With optB88-vdW, we obtain for half-Heusler YNiBi (space group F-43m) (+1% biaxial strain in the (001) plane) (remark: without LO-TO splitting) a highest-frequency Γ mode without LO–TO splitting of 177 cm^-1.

With OFR2, we obtain for TiFeSi2 (space group Fm-3m) a formation enthalpy of -0.2 eV/atom.